When the reaction Ge-H* + Hf(NEtMe)4 → Ge-Hf(NEtMe)3* + HNEtMe (Hf(NEtMe)4 = tetrakis(ethylmethylamido)hafnium) on Si0.5Ge0.5(100)-(2×1), with one H on each dimer atom (1.22 nm² cell, gas at 10 Pa) is calculated with transition-state theory on r²SCAN+rVV10 (remark: this method missed its lab check on sticking probabilities; crowded by its periodic images; one random arrangement of the alloy), the log10 of the net rate per site in s⁻¹, ignoring competing reactions (150 °C) is 2.7, the log10 of the net rate per site in s⁻¹, ignoring competing reactions (250 °C) is 1.7, the log10 of the net rate per site in s⁻¹, ignoring competing reactions (350 °C) is 1.0 and the log10 of the net rate per site in s⁻¹, ignoring competing reactions (450 °C) is 0.6.

When the reaction Co(CO)3(NO) → Co(CO)3* + NO* on clean Ru(0001) (at a gas pressure of 10 Pa, in a 1.01 nm² simulation cell) is calculated with transition-state theory on rev-vdW-DF2//r²SCAN+rVV10 (remark: this method missed its lab check on sticking probabilities; the saddle may be that of another motion), the log10 of the rate constant of the reaction from the adsorbed state in s⁻¹ (250 °C) is 8.9.

When the reaction Si3H8 → SiH2(SiH3)* + SiH3* (opening one of the surface's Si-Si bonds) on Si(110), with one H on each top Si atom (1.25 nm² cell, gas at 10 Pa) is calculated with transition-state theory on rev-vdW-DF2//r²SCAN+rVV10 (remark: this method missed its lab check on sticking probabilities; with estimated vibrations), the log10 of the rate constant of the reaction from the adsorbed state in s⁻¹ (250 °C) is -15.7.

When the reaction HfCl4 → HfCl3* + Cl* at a full inhibitor layer of butanethiol (bound by BuSH + OH* → C4H9S* + H2O; 5.8 per nm²), less one molecule per cell, on hexagonal-phase La2O3(0001) hydroxylated to 10.0 OH groups/nm² (cell footprint 1.20 nm²) is calculated with rev-vdW-DF2//r²SCAN+rVV10 (remark: not checked against measurements; other bonds change too; the inhibitors move aside, over an unknown barrier; the slab has a lower form; the surface has many forms, and lower ones may exist; the top may be a constrained point on the way into the layer), the transition-state energy (relative to the separated reactants) is 0.16 eV and the shift of the transition-state energy by the inhibitor (inhibited less uninhibited surface, each at its best site) is 2.89 eV.

When tetrakis(dimethylamido)hafnium adsorbed on a full inhibitor layer of (dimethylamino)dimethyl(octyl)silane (bound by SiMe2(nOct)(NMe2) → SiC11H26N* + CH3*; 1.3 per nm²), less one molecule per cell, on bare W(110) (1.48 nm² cell) is calculated with optB88-vdW//r²SCAN+rVV10 (remark: not checked against measurements), the molecular adsorption energy (negative if bound) is -1.33 eV.

We ran transition-state theory on r²SCAN+rVV10 on the reaction C4H7O2* → C3H7* + CO2 at a full inhibitor layer of butanoic acid (bound by nPrCOOH → C4H7O2* + ½ H2; 5.6 per nm²) on pristine (100) surface of TiN (cell footprint 1.78 nm²) (remark: this method missed its lab check on layers' densities and losses; a higher saddle may lie on the way; with estimated vibrations) and found that its Arrhenius activation energy of the forward reaction (250 °C) is 3.14 eV, its log10 of the prefactor of the forward reaction in s⁻¹ (250 °C) is 13.3, its log10 of the rate constant of the forward reaction in s⁻¹ (250 °C) is -16.9 and its log10 of the reverse rate constant in s⁻¹ (250 °C) is 6.0.

We ran transition-state theory on HSE06-D3(BJ)//r²SCAN+rVV10 on the reaction O-[C5H10F3Si]* + MoCl5 → O-MoCl4* + [C5H10F3Si]Cl at a full inhibitor layer of (dimethylamino)dimethyl(3,3,3-trifluoropropyl)silane (bound by SiMe2(C2H4CF3)(NMe2) + H* → SiC5H10F3* + C2H7N; 1.8 per nm²) on amorphous Al2O3 with 7.2 OH per nm² (1.11 nm² cell, gas at 10 Pa) (remark: not checked against measurements; a higher saddle may lie on the way; an unconfirmed saddle; one patch of a glass that a learned potential made; other bonds change too; the slab has a lower form; with estimated vibrations) and found that its log10 of the net rate per site in s⁻¹, ignoring competing reactions (250 °C) is -6.2 and its log10 of the net rate per site in s⁻¹, ignoring competing reactions (550 °C) is -4.9.

When the reaction O-H* + MoO2Cl2 → O-MoO2Cl* + HCl at a full inhibitor layer of (dimethylamino)dimethyl(3,3,3-trifluoropropyl)silane (bound by SiMe2(C2H4CF3)(NMe2) + H* → SiC5H10F3* + C2H7N; 2.1 per nm²) on amorphous SiO2 surface bearing 4.1 OH groups per nm² (at a gas pressure of 10 Pa, in a 1.45 nm² simulation cell) is calculated with transition-state theory on HSE06-D3(BJ)//r²SCAN+rVV10 (remark: not checked against measurements; an unconfirmed saddle; one patch of a glass that a learned potential made; the slab has a lower form; with estimated vibrations), the Arrhenius activation energy of the reaction from the adsorbed state (400 °C) is 0.78 eV, the log10 of the rate constant of the reaction from the adsorbed state in s⁻¹ (400 °C) is 5.8, the log10 of the reverse rate constant in s⁻¹ (400 °C) is 11.6 and the log10 of the reaction probability per collision (400 °C) is -7.6.

When the reaction Ru(C5H5)(CO)2* + H2 → RuH(C5H5)(CO)2* + H* (with that H on an atom that held the fragment) on β-Si3N4(0001) with 6.0 OH and 6.0 NH per nm², carrying the product of O-H* + RuCpEt(CO)2 → O-Ru(C5H5)(CO)2* + C2H6 (1.50 nm² cell, gas at 10 Pa) is calculated with transition-state theory on rev-vdW-DF2//r²SCAN+rVV10 (remark: not checked against measurements; a product has no bond to the surface, and might desorb; other bonds change too; the slab has a lower form), the log10 of the reverse rate constant in s⁻¹ (250 °C) is -3.8.

When an inhibitor layer of ethanol (bound by EtOH + OH* → C2H5O* + H2O) on Co native oxide surface model: wurtzite CoO(0001), 5.7 OH/nm², all bridging (cell footprint 1.40 nm²) is calculated with r²SCAN+rVV10 (remark: this method missed its lab check on layers' densities and losses), the reaction energy per added molecule (from 0 to 0.7 per nm²) is -0.13 eV.

We ran optB88-vdW//r²SCAN+rVV10 on MoF6 adsorbed on a full inhibitor layer of aniline (bound by aniline → C6H6N* + ½ H2; 2.6 per nm²) on clean Mo(110) (cell footprint 1.54 nm²) (remark: not checked against measurements; the adsorbed precursor is ionized, so this holds only at about one per cell) and found that its molecular adsorption energy (negative if bound) is -1.95 eV.

When the reaction [C6H6N]* + Hf(OiPr)4 → OiPr* + [C6H6N]Hf(OiPr)3 (Hf(OiPr)4 = tetraisopropoxohafnium) at a full inhibitor layer of aniline (bound by aniline + OH* → C6H6N* + H2O; 4.2 per nm²), less one molecule per cell, on amorphous HfO2 surface bearing 6.7 OH groups per nm² (cell footprint 1.19 nm²) is calculated with HSE06-D3(BJ)//r²SCAN+rVV10 (remark: not checked against measurements; from a constrained structure, not a true saddle; one patch of a glass that a learned potential made), the transition-state energy (relative to the separated reactants) is -0.38 eV.

We ran optB88-vdW//r²SCAN+rVV10 on bis(ethylcyclopentadienyl)ruthenium adsorbed on a full inhibitor layer of (dimethylamino)trimethylsilane (bound by SiMe3(NMe2) → SiC5H14N* + ½ H2; 2.0 per nm²) on clean Rh(111) (cell footprint 0.99 nm²) (remark: not checked against measurements; crowded by its periodic images; its electronic state is in doubt; r2SCAN+rVV10's magnetism here may be an artefact) and found that its molecular adsorption energy (negative if bound) is -1.32 eV.

When the reaction Ru(dmbd)(CO)3 → C9H9O3Ru* + H* (by C-H scission; Ru(dmbd)(CO)3 = tricarbonyl(2,3-dimethylbutadiene)ruthenium) on bare W-terminated WC(0001) (at a gas pressure of 10 Pa, in a 0.88 nm² simulation cell) is calculated with transition-state theory on rev-vdW-DF2//r²SCAN+rVV10 (remark: this method missed its lab check on sticking probabilities; a lower path may exist; crowded by its periodic images; with estimated vibrations), the Arrhenius activation energy of the reaction from the adsorbed state (250 °C) is 0.66 eV, the log10 of the rate constant of the reaction from the adsorbed state in s⁻¹ (250 °C) is 6.9, the log10 of the reverse rate constant in s⁻¹ (250 °C) is -2.1 and the log10 of the reaction probability per collision (250 °C) is 0.0.

When the reaction C4H9S* → C4H9* + S* at a full inhibitor layer of butanethiol (bound by BuSH → C4H9S* + ½ H2; 5.9 per nm²) on clean Cu(100) (cell footprint 1.01 nm²) is calculated with transition-state theory on rev-vdW-DF2//r²SCAN+rVV10 (remark: r2SCAN+rVV10 missed its lab check on layers' densities and losses; the loss may only thin the layer; the product can fall back, so it assumes a further step that takes 1 s; the products may lie far above their lowest places; with estimated vibrations), the log10 of the net rate per site in s⁻¹, ignoring competing reactions (150 °C) is -4.3, the log10 of the net rate per site in s⁻¹, ignoring competing reactions (250 °C) is -3.5, the log10 of the net rate per site in s⁻¹, ignoring competing reactions (350 °C) is -2.9 and the log10 of the net rate per site in s⁻¹, ignoring competing reactions (450 °C) is -2.5.

We ran r²SCAN+rVV10 on the reaction N-H* + Ru(PhEt)(Et-chd) → N-Ru(PhEt)(Et-chd·H)* (Ru(PhEt)(Et-chd) = (1-ethyl-1,4-cyclohexadiene)(ethylbenzene)ruthenium) on amorphous Si2N2O with 1.7 NH2, 3.4 OH and 3.4 NH per nm² (1.18 nm² cell) (remark: not checked against measurements; its edge-sharing tetrahedra may be unusually reactive; one patch of a glass that a learned potential made; the slab has a lower form) and found that its reaction energy (from the separated reactants to the adsorbed products) is 0.26 eV.